Calculated properties

When HfScB4(31-1) surface in C2/m, no. 12 is calculated with PBEsol, the γ_surf is 3.03 J m-2.
When the (012) surface of CdSnAsP in I212121 is calculated with r2SCAN+rVV10, the γ_surf is 0.77 J m-2.
We ran r2SCAN+rVV10 on ZnCN2(110) surface in P4_2/mmc, no. 131 and found that its γ_surf is 0.60 J m-2.
When VAgO3(10-14) surface in R3c, no. 161 is calculated with r2SCAN+rVV10 (remark: may be polar), the γ_surf is 1.45 J m-2.
We ran r2SCAN on the (113) surface of FeNi2BeB2 in Fmm2 and found that its γ_surf is 2.36 J m-2.
We ran r2SCAN on Ga4Si3P3N13(211) surface in P-43n, no. 218 (remark: may be polar) and found that its γ_surf is 2.22 J m-2.
When Ta2Bi4PbO11Te(100) surface in P2/c, no. 13 is calculated with r2SCAN, the γ_surf is 0.41 J m-2.
We ran r2SCAN on AlInZnGeSb4(121) surface in I-4, no. 82 and found that its γ_surf is 0.58 J m-2.
When In6Ba4O13(100) surface in Iba2, no. 45 is calculated with r2SCAN, the γ_surf is 0.92 J m-2.
When PtNi8(101) surface in Immm, no. 71 is calculated with r2SCAN, the γ_surf is 2.22 J m-2.
We ran r2SCAN on Ga3Mg8BaK3F24(310) surface in Pm-3m, no. 221 (remark: perhaps lowered by a distortion) and found that its γ_surf is 0.65 J m-2.
We ran r2SCAN+D4 on the (111) surface of RhAsSe in P213 (remark: may be polar) and found that its γ_surf is 1.67 J m-2.
We ran r2SCAN on the (001) surface of Y4TaN5 in I4/m and found that its γ_surf is 1.06 J m-2.
When the (110) surface of Cs4Al3Ti4BO16 in I-42m is calculated with r2SCAN, the γ_surf is 0.95 J m-2.
When the (102) surface of CuHg2AlTe4 in I-42m is calculated with r2SCAN, the γ_surf is 0.27 J m-2.
When the (001) surface of (C2H6)(CH4)(HCl)2(PBrF2) in P-1 is calculated with r2SCAN+rVV10 (remark: perhaps lowered by a distortion), the γ_surf is 0.09 J m-2.
We ran r2SCAN on PtLaSi2(150) surface in Cmcm, no. 63 and found that its γ_surf is 1.30 J m-2.
When the (211) surface of NdBO3 in Pnma is calculated with r2SCAN, the γ_surf is 0.97 J m-2.
We ran LDA on Pt2Re(01-12) surface in P-3m1, no. 164 and found that its γ_surf is 2.47 J m-2.
We ran r2SCAN on CaTiB2O6(01-12) surface in R-3, no. 148 and found that its γ_surf is 0.77 J m-2.
We ran r2SCAN+rVV10 on Sc3SbTe2(103) surface in Immm, no. 71 and found that its γ_surf is 0.59 J m-2.
When Al6Zn8Cu3Sr2(11-20) surface in R-3m, no. 166 is calculated with PBEsol, the γ_surf is 1.11 J m-2.
When the (110) surface of WOs2Al3Ge2 in P4/mmm is calculated with r2SCAN, the γ_surf is 1.96 J m-2.
When the (100) surface of TlGa2I3 in P21/m is calculated with r2SCAN+rVV10, the γ_surf is 0.24 J m-2.
When FeMnGe2(110) surface in P2_1, no. 4 is calculated with r2SCAN, the γ_surf is 0.95 J m-2.
When NbPbTl3O5(101) surface in Cm, no. 8 is calculated with r2SCAN, the γ_surf is 0.36 J m-2.
We ran r2SCAN on the (33-1) surface of Hg5CdS6 in Cm and found that its γ_surf is 0.28 J m-2.
We ran r2SCAN+rVV10 on Al2InSb3(201) surface in P-4m2, no. 115 (remark: may be polar) and found that its γ_surf is 0.76 J m-2.
We ran r2SCAN on Ag9Ti4C3(0001) surface in R-3m, no. 166 and found that its γ_surf is 0.87 J m-2.
We ran r2SCAN on Ta7BiO19(10-11) surface in P-6c2, no. 188 and found that its γ_surf is 1.22 J m-2.
When the (0001) surface of Cs3InV2O8 in P-3m1 is calculated with r2SCAN (remark: may be polar), the γ_surf is 0.64 J m-2.
When the (10-1) surface of MgHf5N6 in C2/m is calculated with r2SCAN, the γ_surf is 1.64 J m-2.